At the optB88-vdW//rev-vdW-DF2 level, CCHCHCO adsorbed on the Ru(0001) surface (remark: the same calculation in rev-vdW-DF2 missed its lab check) shows an energy of formation from CH4(g), H2O(g) and H2(g) of 3.69 eV. At the transition-state theory on HSE06-D3(BJ)//r2SCAN+rVV10 level, the reaction [C4H4N]* + HfCl4 → Cl* + [C4H4N]HfCl3 at a full inhibitor layer of pyrrole (bound by pyrrole + OH* → C4H4N* + H2O; 3.3 per nm²) on amorphous HfO2 with 6.7 OH per nm² (1.19 nm² cell, gas at 10 Pa) (remark: not checked against measurements; from a constrained structure, not a true saddle; one patch of a glass that a learned potential made; the products lie above the transition state; with estimated vibrations) shows an activation energy for reaction out of the adsorbed state from the Arrhenius equation at 250 °C of 0.51 eV, a log10 of the surface reaction rate constant relative to the adsorbed state, k in s⁻¹, T = 250 °C of 8.2 and a log10 of the reaction probability at 250 °C of -0.2. According to r2SCAN+rVV10, the reaction O-Hf(OEt)3* → O-Hf(OH)(OEt)2* + CH2=CH2 (alkene elimination; following O-H* + Hf(OEt)4 → O-Hf(OEt)3* + EtOH; the grafted Hf is bonded to one O and one OH of the surface) on α-cristobalite SiO2(101) with single silanols (one OH per surface Si) at 4.9 per nm² (1.63 nm² surface cell) (remark: not checked against measurements) has a reaction energy ΔEr to the isolated products of 0.95 eV, a reaction energy to the separated products at the best site found of 0.87 eV, a reaction energy ΔE before by-product desorption, products adsorbed of 0.62 eV and a ΔE_des of the gaseous product of 0.32 eV. According to r2SCAN+rVV10, the reaction SiH2Cl2(g) → SiH2Cl* + Cl* (dissociative adsorption) at two neighbouring top atoms (bare Si and bare Si) on otherwise hydrogen-covered silicon (111) surface (1.15 nm² surface cell) (remark: this method missed its lab check on barriers) has an activation energy from the adsorbed state of 0.11 eV, an ETS relative to separated reactants of -0.21 eV, a reverse barrier of 2.31 eV and a max(Ej − Ei) over all states i and later states j of the reaction path of 0.11 eV. According to r2SCAN+rVV10, rutile TiO2 with 4 In for Ti and 4 Ta for Ti in 8 formula units (lowest arrangement found, stress-free, space group P-421m, the ideal rutile cell's axes a ≤ b) (remark: not checked against measurements) has an a-axis lattice constant of 4.774 Å, a b-axis length of 4.774 Å, a lattice parameter c of 3.216 Å and a V/Z of 36.64 Å^3. At the DFT-r2SCAN level, the complex formed by silicon-site germanium and silicon-site carbon (Ge_Si–C_Si) in β-silicon nitride (charge 0, Cs symmetry, local vibrational mode: the highest of 4, mostly of atoms other than the defect's C, in a phonon gap) (remark: its lab check passed, but had no case like this) shows a ¹²C→¹³C isotope shift of the harmonic frequency for the defect's C atom of -0.7 cm^-1 and a harmonic ¹⁴N → ¹⁵N isotope shift for an N atom 1.56 Å from the defect C atom of -8.2 cm^-1. At the r2SCAN+rVV10 level, (Li, Ta)-codoped w-GaN with Li on 12.5% and Ta on 12.5% of cation sites (stress-free, Ga36Li6Ta6N48 SQS supercell, one configuration) (remark: not checked against measurements) shows a static relative permittivity εr normal to c at constant strain of 11.60 and a clamped static relative permittivity along the c axis of 22.87. According to LC-ωPBE-D3(BJ)/SMD//B3LYP-D4, the aqueous reaction H2O2 + Si(SiH3)4 → H2O + Si(SiH3)3(OSiH3) (undissociated molecules at 1 mol/L in pure water, no explicit solvent) (remark: checked against only a few measurements) has a ΔG of reaction (25 °C) of -453.8 kJ mol⁻¹. According to HSE06 on r2SCAN+rVV10 geometries, Sc-doped monoclinic ZrO2 (P21/c) with Sc on 12.5% of cation sites and charge-compensating vacancies on 3.12% of O sites (stress-free, Zr28Sc4O62 SQS supercell, one configuration) (remark: not checked against measurements; the polar phase is strongly distorted) has a total energy relative to the ferroelectric orthorhombic phase (Pca21) of -56.8 meV per formula unit. According to transition-state theory on RPBE with r2SCAN+rVV10's prefactor, a single Au atom adsorbed at the B step edge (triangular microfacet) of Cu(111) (remark: the same calculation in r2SCAN+rVV10 missed its lab check on barriers; only a scale, as the barrier is under 3 kT) has a Γ_hop per path on the terrace at 25 °C of 1.1e+11 s⁻¹, a Γ_hop per path on the terrace at 100 °C of 1.8e+11 s⁻¹, a Γ_hop per path on the terrace at 250 °C of 3e+11 s⁻¹ and a Γ_hop per path on the terrace at 400 °C of 4.1e+11 s⁻¹. At the PBEsol (partly with r2SCAN force constants) + T-matrix and Boltzmann transport level, boron-site titanium (Ti_B) in cubic boron arsenide (uncharged, 1 unpaired e⁻, titanium relaxed to a quasi-interstitial position beside the vacated site, 1E20 defects/cc) (remark: the same calculation in r2SCAN missed its lab check; leaves out scattering by the defect's spin or reorientation; rough, as its electronic state depends on the k-points; sensitive to a small gap between the defect's levels) shows a mean defect-induced phonon scattering rate at 1.5 THz of 5.3 ns⁻¹, a mean defect-induced phonon scattering rate at 2 THz of 69 ns⁻¹, a mean defect-induced phonon scattering rate at 3 THz of 150 ns⁻¹, a mean defect-induced phonon scattering rate at 4 THz of 130 ns⁻¹, a mean defect-induced phonon scattering rate at 6 THz of 150 ns⁻¹ and a mean defect-induced phonon scattering rate at 8 THz of 98 ns⁻¹. According to r2SCAN+rVV10//rev-vdW-DF2, 1,3-cyclohexadiene on Ir(111) (1.61 nm² cell, chd: 1,3-cyclohexadiene) (remark: not checked against measurements) has a mean adsorption energy (per adsorbate, negative for favorable adsorption) at a surface density of 0.6 nm⁻² of -3.01 eV, a mean adsorption energy (per adsorbate, negative for favorable adsorption) at a surface density of 1.2 nm⁻² of -2.93 eV, a mean adsorption energy (per adsorbate, negative for favorable adsorption) at a surface density of 1.9 nm⁻² of -2.84 eV and a mean adsorption energy (per adsorbate, negative for favorable adsorption) at a surface density of 2.5 nm⁻² of -2.78 eV. According to HSE06 on r2SCAN geometries, a Zn atom (bonded to 4 O; 3.25 Å from the defect) at an O vacancy holding one H (charge +1; as H on metal; the missing O was bonded to 2 In, 1 Ga and 1 Zn; nearest metals In at 1.8 Å, Zn at 2.2 Å, Ga at 2.2 Å, In at 2.5 Å and Zn at 3.4 Å) in amorphous multicomponent oxide with In, Ga and Zn cations in a mole ratio of 1:3:6 (remark: such values missed their lab check; a learned potential made the glass; includes a lasting rearrangement of the glass) has a ⁶⁷Zn quadrupole coupling constant (C_Q) of 23.0 MHz. According to r2SCAN+rVV10, a substrate-free ZrO2 film with a thickness of 4 cation layers, cut parallel to the (101) plane of the polar Pca21 crystal (P ∥ c, 3 H2O(ads) per face and 1 H⁺ transferred (+ face → − face) per 37 Å² cell) (remark: not checked against measurements) has an effective CN in cation plane 1, counted from the surface toward which the polarization points of 6.0, an effective CN in cation plane 2, counted from the surface toward which the polarization points of 7.0, an effective CN in cation plane 3, counted from the surface toward which the polarization points of 6.9 and an effective CN in cation plane 4, counted from the surface toward which the polarization points of 6.5. At the RPBE level, the (40-41) twin boundary in WC-type TaN (remark: not checked against measurements; a lower structure may exist) shows a γGB of 2.346 J m⁻². At the r2SCAN+rVV10 level, Y,Sc-codoped polar orthorhombic (Pca2_1) HfO2 with Y on 6.25% and Sc on 6.25% of the cation sites and compensating vacancies on 3.12% of the O sites (zero pressure, single Hf28Y2Sc2O62 SQS realization, lowest switching path found with all atoms free to move independently, 32 f.u.) shows a volume per cation at the transition state of 33.21 Å^3 and a theoretical bandgap energy (at the transition state) of 4.62 eV.